- MoSi2N4 on Mo0.5W0.5Se2: HSE06 with r²SCAN's spin-orbit shift calculated lower sheet's gap 1.759 eV, calculated upper sheet's gap 2.396 eV
- W$_5$Si$_3$(100)/MnF$_2$(100) interface: r²SCAN+rVV10 shortest distance across 2.02 Å, interface dipole -0.55 eV
- a-SiO$_2$/largely crystalline HfO$_2$ stack with a dipole layer of 75% La/25% B oxide: DFT-r2SCAN (remark: a learned potential made the glass) threshold shift -0.609 V, added thickness 2.711 Å, energy per cation from its crystalline oxide -0.478 eV
- Pd(100)/zinc-blende BN(110) interface: r²SCAN+rVV10 (remark: this method failed a lab check: work of separation) work of separation 1.89 J/m²
- NbCrN on c-BN(110): r²SCAN with HSE06 band edges (remark: this method failed its lab check) electron barrier 3.13 eV, hole barrier 2.66 eV
- NiAl(110)–YOF(0001) interface: r²SCAN+rVV10 (remark: this method failed a lab check: a work of adhesion's change between two substrates) work of separation 0.42 J/m², work of adhesion (at most twice the metal's surface energy) 0.42 J/m², contact angle 142 degrees
- RuO$_2$/Si(110) Schottky contact: DFT-r2SCAN interface energy -5.55 J/m²
- Ru(0001)/RuGa$_2$(001) interface: r²SCAN+rVV10 shortest distance across 2.64 Å, interface dipole 0.54 eV
- Cu(111)–Ta$_2$C(0001) interface: r²SCAN+rVV10 work of separation 4.48 J/m², work of adhesion (at most twice the metal's surface energy) 3.71 J/m², contact angle 0 degrees, spacing 2.15 Å
- 1L-WS$_2$ supported on TaSe$_2$: r²SCAN+rVV10 unrelaxed work of separation 0.304 J/m², spacing 3.381 Å, work function of the contact 5.623 eV, change of vacuum level on adding the sheet -0.125 eV
- V$_3$B$_2$(110)/CaMg$_2$N$_2$(0001) interface: r²SCAN+rVV10 (remark: this method failed a lab check: work of separation) work of separation 2.60 J/m²
- LaRu$_2$(111) on a TiO$_2$(101) [P4$_2$/mnm] substrate: r²SCAN+rVV10 with HSE06 band edges (remark: this method failed a lab check: a barrier's change between two metals on one substrate) electron barrier 0.42 eV, hole barrier 2.95 eV
- Pt(001)–MgTiO$_3$(0001) interface: r²SCAN+rVV10 spacing 2.13 Å
- NiSb(0001)/In$_2$Si$_2$O$_7$(110) interface: r²SCAN+rVV10 (remark: this method failed a lab check: work of separation) work of separation 1.79 J/m²
- SiGe$_3$/Ga$_{0.8}$Ti$_{0.2}$O$_{1.16}$N$_{0.29}$ interface: dielectric-dependent PBE0 (remark: a learned potential made the glass; this method failed its lab check) calculated insulator gap 4.289 eV
- Ga/GaP(100) Schottky contact: r²SCAN with HSE06 band edges (remark: this method failed a lab check: a barrier's change between two contacts on one III–V crystal; this method failed a lab check: a barrier's change between two nitrides or other such compounds on Si or Ge) electron barrier 1.30 eV, hole barrier 0.94 eV